Simulation summary

PET-OMat-S (machine-learned potential) gives Mn7Pd3 (C2/m) (remark: without LO-TO splitting) a top zone-centre optical mode of 236 cm-1.